DFT results

At the r2SCAN meta-GGA level, K₂O (potassium oxide) (#62) shows an orientationally averaged effective hole mass (harmonic average) of 3.240 m_0. At the r2SCAN meta-GGA level, CdZn₃S₂Te₂ (#160) shows a volume per atom of 25.3 Å³ per atom. According to DFT (PBEsol), InGa₂Al₃Sb₆ (indium gallium aluminum antimonide) (#25) has a calculated Eg (direct) of 0.409 eV. At the PET-MAD-S 1.6 (machine-learned potential) level, Ag₂CuAl intermetallic (#99) (remark: doubtful: it relaxed to a cell whose proportions differ from the given one's by over 8%) shows a C44 of 61.65 GPa, a polycrystalline Poisson's ratio ν (Hill average) of 0.349, a speed of sound (longitudinal, polycrystalline) of 4.096 km s⁻¹, a transverse acoustic velocity vT in polycrystalline form of 1.973 km s⁻¹ and a Debye temperature from elastic constants of 267.0 K. According to SevenNet-l3i5 (machine-learned potential), Ti2PtNiGe2 (R3m) has a C44 of 44.50 GPa, a polycrystalline Poisson's ratio ν (Hill average) of 0.363, a speed of sound (longitudinal, polycrystalline) of 5.057 km s⁻¹, a transverse acoustic velocity vT in polycrystalline form of 2.342 km s⁻¹ and a Debye temperature from elastic constants of 309.2 K. According to DFT (PBEsol), Sc₂InGaN₄ (scandium indium gallium nitride) (#160) has a calculated energy band gap of 0.95 eV. At the HSE06 hybrid DFT level, AgCNS (#8) shows a lattice parameter a of 7.519 Å, a b of 4.341 Å, a c-axis lattice parameter of 6.313 Å, a ρ_calc of 2.913 g/cm³, an average nearest-neighbour interatomic distance of 1.550 Å and an average distance from S to the nearest atom of 1.660 Å. As measured, AgCNS (C2/c) has a density of 3.746 g/cm³. According to rev-vdW-DF2, Au₃CuAg₂ intermetallic (#12) has a density of electronic states g(E) within roughly 0.2 eV on either side of the Fermi level of 0.262 states/eV per atom. According to r2SCAN meta-GGA, Ti3Zn2Al (Cmmm) has a ρ_calc of 5.393 g/cm³, an average nearest-neighbour interatomic distance of 2.783 Å, a lattice parameter a of 3.980 Å, a b of 11.95 Å, a c-axis lattice parameter of 3.901 Å and a mean bond length between the Al site and its 12 nearest neighbours of 2.798 Å. At the PET-OMat-S+D3(BJ) (machine-learned potential) level, Mg2CdZnS4 (P-4m2) shows a wavenumber of the lowest-lying optical phonon at the Brillouin zone centre (negative if imaginary) of 50.68 cm^-1, a Tr(κL)/3 at 300 K of 8.358 W/(m K), a lattice contribution to the thermal conductivity normal to the c axis at 300 K of 9.627 W/(m K), a lattice thermal conductivity parallel to c (300 K) of 5.821 W/(m K) and an orientation-averaged phonon thermal conductivity at 300 K for isotopically pure material of 8.646 W/(m K). According to r2SCAN meta-GGA, PdIn₂ intermetallic (#140) ((100) biaxial strain, ε = +0.8%) has a volume per atom of 20.6 Å³ per atom. At the r2SCAN meta-GGA level, Mg2Y3Lu (P4/mmm) (remark: without LO-TO splitting) shows a highest-frequency Γ mode without LO–TO splitting of 225 cm^-1. According to DFT (PBEsol), Al₅As₄Sb (#82) has an ε(0) of 12.1. According to PET-OMAD-S (machine-learned potential), CsCuS (cesium copper sulfide) (#194) has a formation enthalpy of -0.70 eV per atom. According to DD-r2SCANH, AuAlS₂ (gold aluminum sulfide) (#15) has a calculated Eg (direct) of 2.321 eV. At the r2SCAN meta-GGA level, YPd₂As₂ (yttrium palladium arsenide) (#164) (at the lattice parameters of YCu₂As₂) shows a bulk resistivity at room temperature of 24.3 uOhm cm. At the SevenNet-0 (machine-learned potential) level, BaNbP₂O₈ (#12) shows a volume per atom of 15.1 Å³ per atom. At the DFT-LDA level, Li₂MgHgAs₂ (lithium magnesium mercury arsenide) (#115) shows a volume per atom of 19.3 Å³ per atom. According to DFT (PBEsol), WRh₂Al intermetallic (#139) has a C13 of 214.9 GPa, a C33 of 379.8 GPa, a C44 of 96.10 GPa, an isotropically averaged Drude plasma energy of 4.694 eV, a free-carrier plasma energy in the ab plane of 4.961 eV and a Drude plasma energy ħω_p along the c axis of 4.106 eV. According to DFT (PBEsol), cubic diamond (C) ((110) biaxial strain, ε = -1.5%) has an ε(0) of 5.8. Measurements on unstrained C (diamond, Fd-3m) find a static permittivity of 5.7 (dc). At the optB88-vdW level, Tl₂Ga₂Se₃Te (#160) ((0001) biaxial strain, ε = +2.4%) shows a strain energy per atom of 6.647 meV atom⁻¹ and a mean biaxial stress (tension positive) of 1.452 GPa. At the DFT (PBEsol) level, LaNbS4 (C2/c) shows a volume per atom of 22.6 Å³ per atom. According to MS0, Al₅P₂As₂Bi (#160) ((0001) biaxial strain, ε = -0.5%) has a density of electronic states g(E) within roughly 0.2 eV on either side of the Fermi level of 0.045 states/eV per atom. According to OFR2, Hf₂Zr₃NbN₆ (hafnium zirconium niobium nitride) (#187) has a calculated energy band gap of 0.00 eV.